compound  system  functional  remark  result
amorphous In-Zn-O with In:Zn = 5:1  O atom (bonded to 3 In and 1 Zn; 3.09 Å from the defect) at interstitial H (charge -1; as a hydroxyl; nearest metals Zn at 2.5 Å, In at 2.7 Å, In at 2.9 Å, In at 2.9 Å and In at 3.1 Å)  r²SCAN  not checked against measurements; a learned potential made the glass; it may ionize in a larger cell; metals trap two of the electrons, and in HSE06 such forms are almost never as stable as charge +1; includes a lasting rearrangement of the glass; without the cell's charged background, about 0.2 eV higher per unit of positive charge; with the core hole its sign may differ  initial-state O 1s binding-energy shift (relative to its element's mean in the defect-free film) 0.06 eV; initial-state O 1s binding-energy shift (relative to the same atom without the defect) -0.03 eV
amorphous In-Zn-O with In:Zn = 1:5  O atom (bonded to 4 Zn; 3.18 Å from the defect) at an O vacancy with one H 2.7 Å away (charge -1; as H on metal; the missing O was bonded to 4 Zn; the metals nearest to the vacant site are Zn at 1.6 Å, Zn at 1.7 Å, Zn at 1.7 Å, Zn at 2.8 Å and Zn at 3.1 Å)  r²SCAN  not checked against measurements; a learned potential made the glass; metals trap two of the electrons, and in HSE06 such forms are almost never as stable as charge +1; without the cell's charged background, about 0.2 eV higher per unit of positive charge; with the core hole its sign may differ  initial-state O 1s binding-energy shift (relative to its element's mean in the defect-free film) 0.24 eV; initial-state O 1s binding-energy shift (relative to the same atom without the defect) -0.05 eV
amorphous In-Ga-O with In:Ga = 1:1  O atom (bonded to 1 In and 2 Ga; 3.83 Å from the defect) at an O vacancy (charge +2; the missing O was bonded to 1 In and 3 Ga; nearest metals Ga at 2.2 Å, Ga at 2.3 Å, Ga at 2.3 Å, In at 2.7 Å and Ga at 3.0 Å)  r²SCAN  not checked against measurements; a learned potential made the glass; without the cell's charged background, about 0.2 eV higher per unit of positive charge; with the core hole its sign may differ  initial-state O 1s binding-energy shift (relative to its element's mean in the defect-free film) -0.07 eV; initial-state O 1s binding-energy shift (relative to the same atom without the defect) 0.19 eV
amorphous In-Ga-Zn-O (In:Ga:Zn = 1:1:4)  O atom (bonded to 1 In, 1 Ga and 2 Zn; 3.02 Å from the defect) at an O vacancy with one H 2.1 Å away (charge -1; as H on metal; the missing O was bonded to 1 Ga and 2 Zn; the metals nearest to the vacant site are Ga at 1.5 Å, Zn at 1.6 Å, Zn at 1.9 Å, Ga at 3.3 Å and Zn at 3.4 Å)  r²SCAN  not checked against measurements; a learned potential made the glass; it may ionize in a larger cell; metals trap two of the electrons, and in HSE06 such forms are almost never as stable as charge +1; without the cell's charged background, about 0.2 eV higher per unit of positive charge; with the core hole its sign may differ  initial-state O 1s binding-energy shift (relative to its element's mean in the defect-free film) 0.25 eV; initial-state O 1s binding-energy shift (relative to the same atom without the defect) -0.24 eV
amorphous In-Ga-O with In:Ga = 1:2  O atom (bonded to 2 In and 2 Ga; 3.70 Å from the defect) at interstitial H (charge -1; as a hydroxyl; nearest metals Ga at 2.4 Å, Ga at 2.5 Å, Ga at 2.6 Å, Ga at 2.6 Å and In at 2.8 Å)  r²SCAN  not checked against measurements; a learned potential made the glass; metals trap two of the electrons, and in HSE06 such forms are almost never as stable as charge +1; includes a lasting rearrangement of the glass; without the cell's charged background, about 0.2 eV higher per unit of positive charge; with the core hole its sign may differ  initial-state O 1s binding-energy shift (relative to its element's mean in the defect-free film) 0.32 eV; initial-state O 1s binding-energy shift (relative to the same atom without the defect) -0.02 eV
amorphous In-Ga-Zn-O (In:Ga:Zn = 5:1:3)  O atom (bonded to 3 In and 1 Zn; 2.84 Å from the defect) at an O vacancy holding one H (charge +1; as H on metal; the missing O was bonded to 1 In, 1 Ga and 1 Zn; nearest metals Ga at 1.7 Å, Zn at 1.8 Å, In at 2.3 Å, Zn at 3.4 Å and In at 3.5 Å)  r²SCAN  not checked against measurements; a learned potential made the glass; without the cell's charged background, about 0.2 eV higher per unit of positive charge; with the core hole its sign may differ  initial-state O 1s binding-energy shift (relative to its element's mean in the defect-free film) 0.19 eV; initial-state O 1s binding-energy shift (relative to the same atom without the defect) 0.17 eV
amorphous In-Ga-Zn-O (In:Ga:Zn = 3:1:1)  O atom (bonded to 3 In; 3.19 Å from the defect) at interstitial H (charge -1; as H on metal; nearest metals Zn at 1.6 Å, In at 1.9 Å, In at 3.0 Å, In at 3.4 Å and In at 3.5 Å)  r²SCAN  not checked against measurements; a learned potential made the glass; usually not the lowest form at this charge; without the cell's charged background, about 0.2 eV higher per unit of positive charge; with the core hole its sign may differ  initial-state O 1s binding-energy shift (relative to its element's mean in the defect-free film) -0.03 eV; initial-state O 1s binding-energy shift (relative to the same atom without the defect) -0.10 eV
amorphous In-Zn-O with In:Zn = 1:1  O atom (neighbours In at 2.03 Å (which has 5 O), In at 2.07 Å (6 O), In at 2.14 Å (6 O); 3.11 Å from the defect) at an O vacancy with one H 4.2 Å away (charge +1; as H on metal; the missing O was bonded to 3 In and 1 Zn; the metals nearest to the vacant site are In at 2.0 Å, In at 2.3 Å, In at 2.5 Å, Zn at 2.6 Å and Zn at 2.6 Å)  r²SCAN  not checked against measurements; a learned potential made the glass; without the cell's charged background, about 0.2 eV higher per unit of positive charge; with the core hole its sign may differ  initial-state O 1s binding-energy shift (relative to its element's mean in the defect-free film) -0.34 eV; initial-state O 1s binding-energy shift (relative to the same atom without the defect) -0.46 eV
amorphous In-Ga-Zn-O (In:Ga:Zn = 3:2:1)  O atom (bonded to 3 In and 1 Ga; 3.96 Å from the defect) at an O vacancy holding one H (charge +1; as H on metal; the missing O was bonded to 1 In, 1 Ga and 1 Zn; nearest metals Ga at 1.7 Å, In at 2.0 Å, Zn at 3.2 Å, Ga at 3.2 Å and In at 3.7 Å)  r²SCAN  not checked against measurements; a learned potential made the glass; includes a lasting rearrangement of the glass; without the cell's charged background, about 0.2 eV higher per unit of positive charge; with the core hole its sign may differ  initial-state O 1s binding-energy shift (relative to its element's mean in the defect-free film) 0.01 eV; initial-state O 1s binding-energy shift (relative to the same atom without the defect) -0.23 eV
amorphous In-Zn-O with In:Zn = 1:3  O atom (neighbours Zn at 1.95 Å (which has 4 O), Zn at 2.14 Å (5 O), In at 2.24 Å (5 O), In at 2.27 Å (6 O)), non-defective cell, melt-quench realization 6  r²SCAN  not checked against measurements; a learned potential made the glass  initial-state O 1s binding-energy shift (relative to its element's mean in the defect-free film) 0.15 eV
amorphous In-Ga-Zn-O (In:Ga:Zn = 10:1:1)  O atom (bonded to 2 In and 1 Ga; 2.87 Å from the defect) at an O vacancy holding one H (charge +1; as H on metal; the missing O was bonded to 2 Ga and 1 Zn; nearest metals Ga at 1.8 Å, Zn at 1.9 Å, Ga at 2.8 Å, Ga at 3.2 Å and In at 3.5 Å)  r²SCAN  not checked against measurements; a learned potential made the glass; without the cell's charged background, about 0.2 eV higher per unit of positive charge; with the core hole its sign may differ  initial-state O 1s binding-energy shift (relative to its element's mean in the defect-free film) 0.34 eV; initial-state O 1s binding-energy shift (relative to the same atom without the defect) -0.04 eV
amorphous In-Ga-Zn-O (In:Ga:Zn = 3:1:2)  O atom (bonded to 1 In and 2 Ga; to 2 In and 2 Ga without the defect; 3.16 Å from the defect) at an O vacancy with one H 2.3 Å away (charge -1; as H on metal; the missing O was bonded to 3 In and 1 Ga; the metals nearest to the vacant site are Ga at 1.8 Å, In at 2.1 Å, In at 2.3 Å, In at 2.7 Å and Zn at 3.0 Å)  r²SCAN  not checked against measurements; a learned potential made the glass; the structure isn't a minimum in HSE06; it may ionize in a larger cell; metals trap two of the electrons, and in HSE06 such forms are almost never as stable as charge +1; without the cell's charged background, about 0.2 eV higher per unit of positive charge; with the core hole its sign may differ  initial-state O 1s binding-energy shift (relative to its element's mean in the defect-free film) -0.31 eV; initial-state O 1s binding-energy shift (relative to the same atom without the defect) -0.41 eV
amorphous In-Ga-Zn-O (In:Ga:Zn = 2:1:2)  O atom (bonded to 2 Ga and 1 Zn; 3.82 Å from the defect) at interstitial H (charge +1; as a hydroxyl; nearest metals Zn at 2.5 Å, In at 2.7 Å, Zn at 2.7 Å, In at 2.8 Å and In at 3.5 Å)  r²SCAN  not checked against measurements; a learned potential made the glass; includes a lasting rearrangement of the glass; without the cell's charged background, about 0.2 eV higher per unit of positive charge; with the core hole its sign may differ  initial-state O 1s binding-energy shift (relative to its element's mean in the defect-free film) 0.10 eV; initial-state O 1s binding-energy shift (relative to the same atom without the defect) 0.24 eV
amorphous Ga-Zn-O with Ga:Zn = 5:1  O atom (bonded to 2 Ga and 1 Zn; 2.82 Å from the defect) at an O vacancy holding one H (charge +1; as H on metal; the missing O was bonded to 2 Ga and 1 Zn; nearest metals Ga at 2.0 Å, Ga at 2.0 Å, Zn at 2.6 Å, Ga at 3.1 Å and Ga at 3.3 Å)  r²SCAN  not checked against measurements; a learned potential made the glass; without the cell's charged background, about 0.2 eV higher per unit of positive charge; with the core hole its sign may differ  initial-state O 1s binding-energy shift (relative to its element's mean in the defect-free film) -0.01 eV; initial-state O 1s binding-energy shift (relative to the same atom without the defect) 0.26 eV
amorphous In-Ga-Zn-O (In:Ga:Zn = 5:1:6)  O atom (bonded to 1 Ga and 2 Zn; 3.28 Å from the defect) at an O vacancy (charge 0; the missing O was bonded to 1 In and 3 Zn; nearest metals In at 1.8 Å, Zn at 1.9 Å, Zn at 2.1 Å, Zn at 2.7 Å and Zn at 3.7 Å)  r²SCAN  not checked against measurements; a learned potential made the glass; with the core hole its sign may differ  initial-state O 1s binding-energy shift (relative to its element's mean in the defect-free film) -0.06 eV; initial-state O 1s binding-energy shift (relative to the same atom without the defect) 0.23 eV
amorphous In-Ga-Zn oxide (In:Ga:Zn = 1:3:6)  O atom (bonded to 1 Ga and 3 Zn; 3.19 Å from the defect) at an O vacancy holding one H (charge +1; as H on metal; the missing O was bonded to 1 In, 1 Ga and 2 Zn; nearest metals Zn at 1.9 Å, Zn at 2.0 Å, Ga at 2.4 Å, In at 2.4 Å and Zn at 2.9 Å)  r²SCAN  not checked against measurements; a learned potential made the glass; without the cell's charged background, about 0.2 eV higher per unit of positive charge; with the core hole its sign may differ  initial-state O 1s binding-energy shift (relative to its element's mean in the defect-free film) 0.61 eV; initial-state O 1s binding-energy shift (relative to the same atom without the defect) 0.30 eV
amorphous In-Zn-O with In:Zn = 2:1  O atom (bonded to 3 In and 1 Zn; 3.16 Å from the defect) at an O vacancy holding one H (charge -1; as H on metal; the missing O was bonded to 2 In and 1 Zn; nearest metals In at 1.4 Å, In at 2.0 Å, Zn at 3.1 Å, Zn at 3.2 Å and In at 3.7 Å)  r²SCAN  not checked against measurements; a learned potential made the glass; metals trap two of the electrons, and in HSE06 such forms are almost never as stable as charge +1; includes a lasting rearrangement of the glass; without the cell's charged background, about 0.2 eV higher per unit of positive charge; with the core hole its sign may differ  initial-state O 1s binding-energy shift (relative to its element's mean in the defect-free film) -0.05 eV; initial-state O 1s binding-energy shift (relative to the same atom without the defect) -0.20 eV
amorphous In-Ga-Zn oxide (In:Ga:Zn = 2:1:3)  O atom (bonded to 1 In, 1 Ga and 1 Zn; 3.30 Å from the defect) at interstitial H (charge -1; as a hydroxyl; nearest metals Zn at 2.5 Å, Zn at 2.6 Å, Zn at 2.6 Å, Ga at 2.7 Å and In at 2.7 Å)  r²SCAN  not checked against measurements; a learned potential made the glass; it may ionize in a larger cell; metals trap two of the electrons, and in HSE06 such forms are almost never as stable as charge +1; without the cell's charged background, about 0.2 eV higher per unit of positive charge; with the core hole its sign may differ  initial-state O 1s binding-energy shift (relative to its element's mean in the defect-free film) 0.10 eV; initial-state O 1s binding-energy shift (relative to the same atom without the defect) 0.05 eV
In2O3 (amorphous)  O atom (bonded to 3 In; 2.70 Å from the defect) at interstitial H (charge -1; as H on metal; nearest metals In at 1.9 Å, In at 2.8 Å, In at 2.8 Å, In at 3.1 Å and In at 3.5 Å)  r²SCAN  not checked against measurements; a learned potential made the glass; usually not the lowest form at this charge; without the cell's charged background, about 0.2 eV higher per unit of positive charge; with the core hole its sign may differ  initial-state O 1s binding-energy shift (relative to its element's mean in the defect-free film) -0.11 eV; initial-state O 1s binding-energy shift (relative to the same atom without the defect) -0.08 eV
a-InGaZnO4 model prepared by cooling at 3 K/ps  O atom (bonded to 1 In and 3 Zn; 3.30 Å from the defect) at interstitial H (charge -1; as a hydroxyl; nearest metals Zn at 2.5 Å, In at 2.5 Å, Zn at 2.5 Å, In at 2.6 Å and Zn at 2.6 Å)  r²SCAN  not checked against measurements; a learned potential made the glass; it may ionize in a larger cell; metals trap two of the electrons, and in HSE06 such forms are almost never as stable as charge +1; includes a lasting rearrangement of the glass; without the cell's charged background, about 0.2 eV higher per unit of positive charge; with the core hole its sign may differ  initial-state O 1s binding-energy shift (relative to its element's mean in the defect-free film) -0.21 eV; initial-state O 1s binding-energy shift (relative to the same atom without the defect) 0.04 eV
amorphous In-Ga-Zn-O (In:Ga:Zn = 1:4:1)  O atom (bonded to 2 In and 2 Ga; 3.28 Å from the defect) at interstitial H (charge -1; as H on metal; nearest metals Ga at 1.6 Å, Zn at 2.7 Å, Ga at 3.1 Å, Ga at 3.2 Å and Zn at 3.3 Å)  r²SCAN  not checked against measurements; a learned potential made the glass; usually not the lowest form at this charge; without the cell's charged background, about 0.2 eV higher per unit of positive charge; with the core hole its sign may differ  initial-state O 1s binding-energy shift (relative to its element's mean in the defect-free film) 0.24 eV; initial-state O 1s binding-energy shift (relative to the same atom without the defect) -0.02 eV
amorphous Ga-Zn oxide (Ga:Zn = 1:2)  O atom (of a hydroxyl; neighbours Ga at 1.91 Å (which has 4 O), Zn at 1.96 Å (3 O), Zn at 2.18 Å (5 O); H at 1.008 Å; 1.01 Å from the defect) at an O vacancy holding two H (charge +2; as one H on metal and a hydroxyl; the missing O was bonded to 1 Ga and 3 Zn; nearest metals Zn at 1.7 Å, Zn at 2.0 Å, Zn at 2.9 Å, Ga at 3.0 Å and Zn at 3.1 Å)  r²SCAN  not checked against measurements; a learned potential made the glass; includes a lasting rearrangement of the glass; without the cell's charged background, about 0.2 eV higher per unit of positive charge; with the core hole its sign may differ  initial-state O 1s binding-energy shift (relative to its element's mean in the defect-free film) 0.88 eV; initial-state O 1s binding-energy shift (relative to the same atom without the defect) 1.44 eV
amorphous In-Ga-O with In:Ga = 1:5  O atom (bonded to 3 Ga; 2.29 Å from the defect) at an O vacancy (charge 0; the missing O was bonded to 3 Ga; nearest metals Ga at 1.4 Å, Ga at 1.7 Å, Ga at 2.8 Å, Ga at 3.1 Å and Ga at 3.3 Å)  r²SCAN  not checked against measurements; a learned potential made the glass; includes a lasting rearrangement of the glass; with the core hole its sign may differ  initial-state O 1s binding-energy shift (relative to its element's mean in the defect-free film) -0.35 eV; initial-state O 1s binding-energy shift (relative to the same atom without the defect) 0.06 eV
amorphous In-Ga-Zn oxide (In:Ga:Zn = 1:2:1)  O atom (bonded to 3 Ga; 3.26 Å from the defect) at interstitial H (charge -1; as H on metal; nearest metals Zn at 1.6 Å, Ga at 1.9 Å, Ga at 3.0 Å, Ga at 3.1 Å and Ga at 3.2 Å)  r²SCAN  not checked against measurements; a learned potential made the glass; usually not the lowest form at this charge; without the cell's charged background, about 0.2 eV higher per unit of positive charge; with the core hole its sign may differ  initial-state O 1s binding-energy shift (relative to its element's mean in the defect-free film) 0.47 eV; initial-state O 1s binding-energy shift (relative to the same atom without the defect) 0.04 eV